optB88-vdW//rev-vdW-DF2 gives the reaction Co(CO)2* → Co(CO)* + CO* on Co/Si-terminated CoSi(100) precovered with 8.5 SiCl per nm² (cell cross-section 1.17 nm^2) (remark: this method puts whole depositions too far uphill; the layer rearranges into a higher form than its reference, and a lower one may exist; the search may have missed a lower arrangement of the layer) a reaction energy (each species adsorbed separately) of -1.04 eV.
HSE06//r2SCAN+rVV10 predicts that AlN(10-10), with one OH on each top Al and one H on each top N, after adsorbing 6.5 HF per nm² (0.93 nm^2 surface supercell) (remark: a rebuilt layer, which a real surface needn't reach; the starting surface has a lower form) has a highest occupied level of the slab's upper half (relative to vacuum) of -6.10 eV and a lowest unoccupied level of the slab's upper half (relative to vacuum) of -0.70 eV.
LAK + a wind-force scattering model gives the jump of one solute Zr atom into a neighboring Mo vacancy in Mo in Im-3m (2.73 Å jump with fractional vector 0.5, 0.5, 0.5) (remark: the same calculation in r2SCAN missed its lab check; its sign is often wrong in transition metals) an electron-wind coefficient K, the wind's effective charge times the resistivity (negative if pushed along the electron flow) (current along the jump) of 72 μΩ cm.
r2SCAN on HSE06 geometries predicts that Al on In's site in bixbyite In2O3 in Ia-3 (charge +1, spin 1/2, on the In site with 6 O at a mean 2.19 Å, about C2 symmetry, nucleus: In with 6 O at 2.13 to 2.25 Å, 4.21 Å from the atom with the most spin, mean of 2 alike) has a quadrupole coupling eQVzz/h of ¹¹⁵In of -97.5 MHz and a net spin on the atom (in its Voronoi cell) of 0.000 electrons.